Calculated properties

* Al diffusion along the Σ17 (410)[001] symmetric tilt grain boundary in fcc Cu: RPBE (remark: the same calculation in r2SCAN missed its lab check; may depend on the cell's width) activation energy including any defect formation (along [1-40]) 1.10 eV, activation energy in the easiest direction minus the bulk's -1.09 eV, activation energy in the easiest direction minus the bulk's, plus the segregation energy -1.16 eV